Computed values

At the DFT (PBEsol) level, Pt7Ge4 (Imm2) shows a mean density of states in a window of roughly ±0.4 eV centred on E_F of 0.345 states/eV per atom.
According to DFT (r2SCAN), V2Si (I4/mmm) has a volume per atom of 12.9 Å³ per atom.